Simulation summary

formula	case	functional	remark	initial-state oxygen 1s core-electron binding energy minus its mean value in the film without defects [eV]	initial-state contribution to the O 1s binding energy shift, referenced to the same atom with no defect present [eV]
InGaZnO$_{4}$ with an amorphous structure	O atom (bonded to 2 In, 1 Ga and 1 Zn; 4.00 Å from the defect) at interstitial H (charge -1; as H on metal; nearest metals Zn at 1.7 Å, In at 1.8 Å, Ga at 2.9 Å, Zn at 3.0 Å and In at 3.2 Å)	r2SCAN	not checked against measurements; a learned potential made the glass; usually not the lowest form at this charge; includes a lasting rearrangement of the glass; without the cell's charged background, about 0.2 eV higher per unit of positive charge; with the core hole its sign may differ	0.02	-0.04